Formula	Space group	System	Theory	Remark	Result	lab value
ZrS2	P63mc	Hf substituting for Zr, 1 in 8	r2SCAN+D3(BJ)	-	calculated widest gap near the Fermi level 1.274 eV; calculated gap between filled and empty levels 1.274 eV	ZrS2 (P-3m1): band gap = 1.68 eV (n-type)
(001)-oriented monoclinic Y₂Zr₂N₃ surface	C2/m	11.1 Å film	HSE06 hybrid DFT	-	calculated band gap 0.0 eV	-
In3P2As	P-4m2	Fe substituting for In (site 2 of 3), 1 in 24	r2SCAN meta-GGA	-	lattice constant a 4.212 Å; lattice constant c 17.82 Å; mean distance from the doped site to its 4 nearest neighbours 2.416 Å; change in volume per atom -1.066 %	-
PH4I	P4/nmm	sheet, 2 layers	HSE06+D3	-	ionization potential 7.3 eV	-
(101̄0)-oriented hexagonal MgLaPd surface	P6̄2m	6.6 Å film	r2SCAN+SOC	-	work function 2.7 eV	-
AgNCO	Cmcm	neutral N vacancy, 32-atom cell, from the pure elements	HSE06+D3(BJ)	doubtful: it includes the strain energy of another functional's geometry	formation energy -0.5 eV	-
triclinic Ag₃PtAu₄Al₈	P1	-	AM05	-	calculated band gap 0.0 eV	-
hexagonal Zr₃Ti₃SiAs₂	P6̄2m	-	DFT (PBEsol)	-	formation energy -1.0 eV per atom	-
monoclinic Sn₂PtS₅Se	Cm	atomically thin sheet, 1 layer	MS-B86bl	doubtful	electron affinity 4.5 eV	-
LaSnBi2	P4/mmm	neutral Bi interstitial, 32-atom cell, from the pure elements	HSE06 hybrid DFT	doubtful: it includes the strain energy of another functional's geometry	formation energy 1.4 eV	-
tetragonal YPt₃P	I4mm	neutral Pt-site vacancy (12-fold site), 25-atom cell	r2SCAN meta-GGA	-	density of states within about 0.4 eV of the Fermi level 0.451 states/eV per atom	-
RuCuAl2	Fm-3m	(110) surface, 4.2 Å film	DFT (PBEsol)	-	density of states within about 0.2 eV of the Fermi level 0.539 states/eV per atom	-
Sc2CoRh3Sn2	Fmmm	-	r2SCAN meta-GGA	-	volume 16 Å³ per atom	-
tetragonal In₄GaP₃Sb₂	I4̄m2	neutral Sb antisite on the P site (next to 4 In), 30-atom cell	SOGGA	-	calculated gap between filled and empty levels 0.000 eV	-
orthorhombic PtCu	Pmc2₁	substitutional Al impurity at the Pt site (next to 9 Cu and 3 Pt), 1 in 12	DFT (PBEsol)	-	density of states within about 0.4 eV of the Fermi level 0.601 states/eV per atom	-
W₆Ag	-	(110) thin film, about 8 Å thick ({521} on the underlying cubic axes), with Re for the outermost W	DFT (PBEsol)	-	mean distance to the nearest neighbour 2.547 Å; height between the outermost atoms 6.862 Å; distance from a replaced site to the nearest atom of the rest of the film 2.423 Å	-